At the r²SCAN level, Ta3VRu (C2/m) shows an elastic constant (C11) of 336 GPa, an elastic constant (C12) of 160 GPa, an elastic constant (C13) of 160 GPa, an elastic constant (C22) of 360 GPa, an elastic constant (C23) of 162 GPa and an elastic constant (C33) of 349 GPa.